Computed values

- trigonal Al3Ni2 [No. 164], vacant Ni site: r²SCAN (remark: not checked against measurements) activation volume of migration along the c axis 6.8 Å^3, attempt frequency ν* along the c axis (Vineyard) 6.4 THz, magnitude of the imaginary frequency at the saddle point along c 5.1 THz